| compound | space group | system | functional | defect formation energy at mid-gap [eV] |
|---|---|---|---|---|
| Cu2HgSiSe3S | Cm | P on Si's site, in the growth that favours it most | r2SCAN with HSE06 band edges | 1.21 |